First-principles data

When Ca3Sr3As4P2 in P-62m (on the lattice of Ba3Sr3As4P2) is calculated with PBEsol (remark: doubtful), the DOS within ~0.4 eV of EF is 0.146 states/eV per atom.